Compound	Space group	Functional	Remark	E_mix (ref. NbB₂ and WB₂, both P6/mmm) [meV/atom]
NbW₂B₆	R3̄m, no. 166	HSE06	doubtful: the cell and its end members may not have kept one structure	-26.76